When LaFe4Al8 in I4/mmm is calculated with DFT-r2SCAN, the net magnetic moment is 0.0 μB per atom. As measured, CuFe2O4 (spinel, Fd-3m) has a saturation moment per atom of 0.186 μB (from saturation magnetisation). We ran DFT-r2SCAN on CuFe2O4 in C2/c and found that its net magnetic moment is 0.1 μB per atom. We ran DFT-r2SCAN on SrTcSbF in P4/nmm (remark: the magnetic order is undecided) and found that its net magnetic moment is 0.3 μB per atom. We ran DFT-r2SCAN on MnIrPtZn in P4mm and found that its net magnetic moment is 0.0 μB per atom. We ran DFT-r2SCAN on ScMgCo3Ni in R3m and found that its net magnetic moment is 0.7 μB per atom. When NaMgFeF6 in P-31c is calculated with r2SCAN+U, the net magnetic moment is 0.0 μB per atom. We ran DFT-r2SCAN on K2SnS3 in C2/m and found that its net magnetic moment is 0.0 μB per atom. When RbTi(CO3)2 in P-4n2 is calculated with r2SCAN+rVV10, the net magnetic moment is 0.0 μB per atom. We ran r2SCAN+D4 on Ga2Se2S in Imm2 and found that its net magnetic moment is 0.0 μB per atom. We ran DFT-r2SCAN on Mn4PbSb3 in Cmcm and found that its net magnetic moment is 1.8 μB per atom. We ran DFT-r2SCAN on CaRu3Ge2 in P6/mmm and found that its net magnetic moment is 0.0 μB per atom. We ran DFT-r2SCAN on Rh4BeZnAl2 in I4/mmm and found that its net magnetic moment is 0.0 μB per atom. We ran DFT-r2SCAN on LiY4RhSi4 in P2_1/m and found that its net magnetic moment is 0.1 μB per atom. We ran r2SCAN+rVV10 on Y3SbTe3 in R3m and found that its net magnetic moment is 0.0 μB per atom. When CoAsP2 in Immm is calculated with DFT-r2SCAN, the net magnetic moment is 0.0 μB per atom. We ran DFT-r2SCAN on L21 Rh2HfIn and found that its net magnetic moment is 0.1 μB per atom. When K2NaScBr6 in Fm-3m is calculated with r2SCAN+rVV10, the net magnetic moment is 0.0 μB per atom. We ran DFT-r2SCAN on monoclinic EuO(OH) and found that its net magnetic moment is 1.5 μB per atom. We ran DFT-r2SCAN on ErFeC2 in Amm2 (remark: 4f moments left out) and found that its net magnetic moment is 0.0 μB per atom. When RaTcI6 in R-3m is calculated with r2SCAN+rVV10, the net magnetic moment is 0.0 μB per atom. We ran DFT-r2SCAN on Al2CrSe4 in I4/m (remark: the magnetic order is undecided) and found that its net magnetic moment is 0.6 μB per atom. When Mo3P in Pm-3n is calculated with DFT-r2SCAN, the net magnetic moment is 0.0 μB per atom. When LiAlSe2 in P2_12_12_1 is calculated with DFT-r2SCAN, the net magnetic moment is 0.0 μB per atom. We ran r2SCAN+U on Mn3O2F4 in P4_2/mnm and found that its net magnetic moment is 0.0 μB per atom.